Simulation summary

compound; case; theory; remark; shortest O–Co bond length to the surface [Å]; maximum bond length r_max(O–Co_surf) [Å]; z coordinate relative to the highest non-hydrogen atom of the slab without adsorbate [Å]
bare (0001)-oriented cobalt surface; O atom (bonded to 3 Co of the surface) of the adsorbed product of the step OH* → O* + H* (earlier: OH is adsorbed alone), coverage 1.19 per nm²; r2SCAN+rVV10; the product may have lower forms; 1.83; 1.89; 1.2